* threefold-coordinated Si atom (O_3≡Si•) near the interface of SiO$_{2}$ on polar 4H-SiC faces, 4.6 Å into the amorphous SiO2 from interface 1, the Si face, (0001), of 4H-SiC against SiO2, total charge 0, reaction: Si-H + HF → Si-F + H2: RPBE (remark: one path at one site in one model; not checked against measurements) forward barrier 1.57 eV, reverse barrier 2.47 eV, reaction energy (final less initial state) -0.91 eV